Lithium substituting for cadmium in trigonal CdZn$_2$S$_2$Se (P3m1, No. 156) (1-in-4 replacement) was studied in PBE, where its computed widest gap near the Fermi level equals 1.151 eV and its computed gap between filled and empty levels equals 0.000 eV.
Mg4TeSSe2 (I-42m) was studied in PBEsol, where its density equals 3.216 g/cm³, its mean distance to the nearest neighbour equals 2.527 Å, its lattice constant a equals 6.004 Å, its lattice constant c equals 11.88 Å, its mean distance from S to its 4 nearest neighbours equals 2.459 Å and its mean distance from Te to its 4 nearest neighbours equals 2.757 Å.